formula  system  theory  remark  result
second transition state in the aqueous cleavage of the Ga-As bond of Ga(OH)2(H2O)-AsH2 (a cluster model of GaAs) by acetic acid  3 further explicit waters, etchant at 1 mol/L, a path on which the metal first binds the new group; at this point: Ga-O forms and H transfer  ωB97M-V/SMD//B3LYP-D4  -  Ga-As WBO (bond to leaving group) 0.68; charge of the central Ga in Knizia's intrinsic atomic orbital scheme 1.18 e; IAO charge on the leaving As 0.40 e; forming-bond Ga–O Wiberg index 0.07
first intermediate in the aqueous oxidation of the Ga-As bond of Ga(OH)2(H2O)-AsH2 (a cluster model of GaAs) by H2O2  4 further explicit waters, etchant at 1 mol/L, multistep oxidation; at this point: with the bond whole and no new group other than water on the metal after the oxidant has split  ωB97M-V/SMD//B3LYP-D4  -  Ga-As WBO (bond to leaving group) 0.74; charge of the central Ga in Knizia's intrinsic atomic orbital scheme 1.15 e; IAO charge on the leaving As 0.87 e
first transition state in the aqueous oxidation of the Ga-As bond of Ga(OH)2(H2O)-AsH2 (a cluster model of GaAs) by H2O2  4 further explicit waters, etchant at 1 mol/L, multistep oxidation; at this point: As-O forms, O-O breaks and 2 H transfers  ωB97M-V/SMD//B3LYP-D4  probably too high, as this functional overestimates saddles with a long O-O bond  Ga-As WBO (bond to leaving group) 0.88; charge of the central Ga in Knizia's intrinsic atomic orbital scheme 1.10 e; IAO charge on the leaving As 0.05 e